Al–amidinate bond cleavage on Al/Ni-terminated NiAl(110) (Al(iPr-amd)Cl2* → AlCl2* + iPr-amd*), iPr-amd: N,N'-diisopropylacetamidinate | rev-vdW-DF2 (remark: this method missed its lab check) | activation energy from the adsorbed reactant: 0.46 eV | transition-state energy relative to the gas-phase reactant: -0.73 eV
gaseous GaMe(hfac)⁺, singlet, cation of: (hexafluoroacetylacetonato)(methyl)gallium | ωB97X-D3(BJ) | vibrational zero-point energy: 2.866 eV
diamond cubic Si in Fd-3m, B on Si's site next to interstitial Si, in its lowest form at each charge | HSE06 | thermodynamic transition level ε(+1/-1) relative to the valence band maximum at a hydrostatic volumetric strain of -1.5%: 0.899 eV | thermodynamic transition level ε(+1/-1) relative to the valence band maximum at a hydrostatic volumetric strain of +1.5%: 0.860 eV | (+1/-1) transition level above the valence band maximum under -2% biaxial (001) in-plane strain, for the lowest-energy orientation: 0.782 eV | (+1/-1) transition level above the valence band maximum under +2% biaxial (001) in-plane strain, for the lowest-energy orientation: 0.643 eV | Fermi level above E<sub>V</sub> at which the stable charge state changes between +1 and -1, for the lowest-energy defect orientation at -1% strain under uniaxial stress along [110]: 0.779 eV | Fermi level above E<sub>V</sub> at which the stable charge state changes between +1 and -1, for the lowest-energy defect orientation at +1% strain under uniaxial stress along [110]: 0.784 eV
PtO<sub>2</sub>(ads) → PtO(ads) + O(ads) on the Pt(111) surface | RPBE//rev-vdW-DF2 | activation energy from the adsorbed reactant: 1.16 eV | transition-state energy relative to the gas-phase reactant: -0.60 eV
Mo(110) slab with a single Ti-for-Mo substitution at 2.1 Å depth | RPBE on rescaled rev-vdW-DF2 geometries (remark: the same calculation in rev-vdW-DF2 missed its lab check on pure metals) | energy to replace one molybdenum atom with titanium using the elemental solids as reservoirs: -0.85 eV | E<sub>segr</sub> from a like site at 4.4 Å depth to this site (negative if exothermic): 0.00 eV
pseudomorphic Ir on clean ZrN(100) | rev-vdW-DF2 (remark: the same calculation in r2SCAN+rVV10 missed its lab check on wetting; a stack has a lower form in a 2×2 cell) | incremental formation energy per atom of layer 2 vs. unstrained bulk metal: 0.55 eV | incremental formation energy per atom of layer 3 vs. unstrained bulk metal: -0.12 eV
isolated Ir adatom on 2 ML of pseudomorphic Ir on Ru(0001) | transition-state theory on RPBE with r2SCAN+rVV10's prefactor (remark: not checked against measurements; the added element's arrangement is assumed) | Γ<sub>hop</sub> per path in the easiest direction at 25 °C: 96000 s⁻¹ | Γ<sub>hop</sub> per path in the easiest direction at 100 °C: 3e+06 s⁻¹ | Γ<sub>hop</sub> per path in the easiest direction at 250 °C: 1.5e+08 s⁻¹ | Γ<sub>hop</sub> per path in the easiest direction at 400 °C: 1.3e+09 s⁻¹
2H-MoSe2 (P63/mmc) with Ta on 3.12% of the Mo sites (5.0×10²⁰ cm⁻³), bulk layered crystal, periodic array of neutral dopants, at the undoped r2SCAN+rVV10 lattice, no spin-orbit coupling | r2SCAN on r2SCAN+rVV10 geometries (remark: not checked against measurements) | Fermi level position below the VBM in a rigid-band model of the undoped host with the same number of holes: 0.240 eV | density of states at the Fermi energy for a rigid-band model of the pristine host with equal hole density: 3.3e+21 per eV per cm³